DFT (r2SCAN) run on Ti₅Ta₃C₄ (No. 8), neutral Ta vacancy (site 1 of 3), supercell of 24 atoms finished: mean outward relaxation of the nearest neighbours around the defect = 0.029 angstrom, maximum change in position of a host atom = 0.093 angstrom
HISS run on NbRhCuIn (F-43m), (110) surface, 11.1 Å film finished: electron work function = 4.4 eV
r2SCAN-L run on SrZn2InGa (Imm2) finished: D(E) averaged from about 0.2 eV below to about 0.2 eV above E_F = 0.347 states/eV per atom
vdW-DF-cx run on MoAl, (100) slab, roughly 8 Å in thickness, outermost Al sites occupied by Pt finished: D(E) averaged from about 0.2 eV below to about 0.2 eV above E_F = 0.551 states/eV per atom
r2SCAN+D3(BJ)-ATM run on BaMg2PtAu (I4mm), neutral C interstitial, 25-atom cell finished: D(E) averaged from about 0.4 eV below to about 0.4 eV above E_F = 0.385 states/eV per atom
optB88-vdW run on Mg₂Hg₂Zn₃S₇ (No. 8) (remark: doubtful: it includes the strain energy of another functional's geometry) finished: formation enthalpy = -1.0 eV atom⁻¹
DFT (LDA) run on HfSn3S5Se3 (Cm), Te substituting for Se (site 2 of 3), 1 in 6 (remark: doubtful: it includes the strain energy of another functional's geometry) finished: substitution energy E_sub = 0.5 eV
DFT (r2SCAN) run on BaAgAlGe₂ (No. 119) finished: cell parameter a = 4.558 angstrom, c-axis lattice parameter = 10.92 angstrom